Formula  Space group  System  Functional  Remark  Result
AlB2PAs2  Imm2  -2% [010] uniaxial strain  PET-OMat-S (machine-learned potential)  -  energy relative to the unstrained structure 4.367 meV atom⁻¹; uniaxial stress (tension positive) -4.337 GPa
Cs2Cd2SSe2  C2/m  (100) biaxial strain, ε = +1%  GGA-PBEsol  -  energy relative to the unstrained structure 0.785 meV atom⁻¹; average in-plane stress (tensile positive) 0.379 GPa
Ca3AlO  Pm-3m  +1% uniaxial strain along [110]  r²SCAN  doubtful: the k-mesh, or the interpolation on it, may be too coarse  energy relative to the unstrained structure 0.618 meV atom⁻¹; uniaxial stress (tension positive) 0.901 GPa
ZrO2  P4_2/nmc  (100) biaxial strain, ε = +1%  PET-MAD-S 1.6 (machine-learned potential)  -  energy relative to the unstrained structure 2.020 meV atom⁻¹; average in-plane stress (tensile positive) 2.789 GPa
AgAlS2  P3m1  -1.6% biaxial strain in the (11-20) plane  PET-OMAD-S+D3(BJ) (machine-learned potential)  -  energy relative to the unstrained structure 5.325 meV atom⁻¹; average in-plane stress (tensile positive) -3.054 GPa
Ba2BiTaO6  C2/m  -2% uniaxial strain along [001]  BEEF-vdW  -  energy relative to the unstrained structure 3.314 meV atom⁻¹; uniaxial stress (tension positive) -3.128 GPa
SiSn  P63mc  +2% biaxial strain in the (0001) plane, other dimensions held  r²SCAN  -  energy relative to the unstrained structure 10.52 meV atom⁻¹; average in-plane stress (tensile positive) 2.956 GPa
In2Ti2O7  C2/m  (001) in-plane biaxial strain of -3%, no out-of-plane cell relaxation  GGA-PBEsol  -  energy relative to the unstrained structure 26.11 meV atom⁻¹; average in-plane stress (tensile positive) -10.79 GPa
Ir5Al4Ge  P4/mmm  +1% [110] uniaxial strain  HISS  -  energy relative to the unstrained structure 1.350 meV atom⁻¹; uniaxial stress (tension positive) 3.085 GPa
Sc2InAlN4  Pm  -2% [010] uniaxial strain  MACE-MPA-0 (machine-learned potential)  -  energy relative to the unstrained structure 2.480 meV atom⁻¹; uniaxial stress (tension positive) -2.980 GPa
Mn3ZnC  Pm-3m  +2.4% biaxial strain in the (110) plane, other dimensions held  MACE-MPA-0 (machine-learned potential)  -  energy relative to the unstrained structure 14.38 meV atom⁻¹; average in-plane stress (tensile positive) 7.862 GPa
Li2O  Fm-3m  -1.5% biaxial strain in the (110) plane  rigid-ion Morse (force field)  -  energy relative to the unstrained structure 2.623 meV atom⁻¹; average in-plane stress (tensile positive) -3.449 GPa
SiC  P-6m2  -3% [0001] uniaxial strain  LDA  -  energy relative to the unstrained structure 2.328 meV atom⁻¹; uniaxial stress (tension positive) -1.213 GPa
ZnGeO3 ilmenite  -  (0001) biaxial strain, ε = +2.4%  PET-OMat-S (machine-learned potential)  -  energy relative to the unstrained structure 14.43 meV atom⁻¹; average in-plane stress (tensile positive) 9.095 GPa
MgYScHfO6  R3  (0001) biaxial strain, ε = -2.4%  r²SCAN  -  energy relative to the unstrained structure 15.95 meV atom⁻¹; average in-plane stress (tensile positive) -8.917 GPa
half-Heusler HfPtGe  F-43m  +3.6% [001] uniaxial strain  optB88-vdW  -  energy relative to the unstrained structure 9.175 meV atom⁻¹; uniaxial stress (tension positive) 4.125 GPa
wurtzite BeO  P63mc  -1.5% uniaxial strain along [0001]  Tersoff (force field)  -  energy relative to the unstrained structure 2.569 meV atom⁻¹; uniaxial stress (tension positive) -7.432 GPa
TaIr5  Cmmm  (001) biaxial strain, ε = +1.5%  SevenNet-0 (machine-learned potential)  -  energy relative to the unstrained structure 5.595 meV atom⁻¹; average in-plane stress (tensile positive) 3.891 GPa
NiAs-type SnCu  P63/mmc  +4.5% shear strain between [0001] and [11-20]  PET-OMAD-S (machine-learned potential)  -  energy relative to the unstrained structure 5.408 meV atom⁻¹; shear stress 2.133 GPa
InGa2AlAs4  Amm2  -3% [100] uniaxial strain  r2SCAN+D4  -  energy relative to the unstrained structure 7.675 meV atom⁻¹; uniaxial stress (tension positive) -3.487 GPa
ordered Rb0.8K0.2H  R-3m  (0001) biaxial strain, ε = -3%  BEEF-vdW  -  energy relative to the unstrained structure 4.502 meV atom⁻¹; average in-plane stress (tensile positive) -0.839 GPa
β-TeO3  -  +1.5% [0001] uniaxial strain  r²SCAN  -  energy relative to the unstrained structure 1.751 meV atom⁻¹; uniaxial stress (tension positive) 3.370 GPa
Rb2In2PbSn  P4mm  +3.6% shear strain between [001] and [110]  MACE-MPA-0 (machine-learned potential)  -  energy relative to the unstrained structure 0.923 meV atom⁻¹; shear stress 0.219 GPa
NaCaLaF6  P3  (0001) biaxial strain, ε = -2%  vdW-DF3-opt1  -  energy relative to the unstrained structure 4.408 meV atom⁻¹; average in-plane stress (tensile positive) -2.688 GPa
Zr2RuSi2  Immm  -0.5% [001] uniaxial strain  PET-OMat-S (machine-learned potential)  -  energy relative to the unstrained structure 0.347 meV atom⁻¹; uniaxial stress (tension positive) -1.307 GPa
MgZnO2  R3m  +3.6% biaxial strain in the (10-10) plane, other dimensions held  LDA  -  energy relative to the unstrained structure 28.10 meV atom⁻¹; average in-plane stress (tensile positive) 10.07 GPa
stannite Cu2HgGeS4  I-42m  -0.75% uniaxial strain along [110]  r²SCAN  -  energy relative to the unstrained structure 0.305 meV atom⁻¹; uniaxial stress (tension positive) -0.659 GPa
monoclinic NiP2  -  (010) biaxial strain, ε = -1.5%  vdW-DF-cx  -  energy relative to the unstrained structure 5.688 meV atom⁻¹; average in-plane stress (tensile positive) -4.282 GPa
CaMgSe2  P4/mmm  (100) biaxial strain, ε = -1.5%  r²SCAN  -  energy relative to the unstrained structure 4.254 meV atom⁻¹; average in-plane stress (tensile positive) -1.922 GPa
InGaZnO4  R3m  -1.5% uniaxial strain along [1-100]  GGA-PBEsol  -  energy relative to the unstrained structure 1.291 meV atom⁻¹; uniaxial stress (tension positive) -2.315 GPa
AlSb  -  (111) biaxial strain, ε = +2%  PET-OMat-S+D3(BJ) (machine-learned potential)  -  energy relative to the unstrained structure 8.237 meV atom⁻¹; average in-plane stress (tensile positive) 2.206 GPa
K2TaNbO6  Imm2  (010) biaxial strain, ε = +2%  r²SCAN  -  energy relative to the unstrained structure 6.885 meV atom⁻¹; average in-plane stress (tensile positive) 3.829 GPa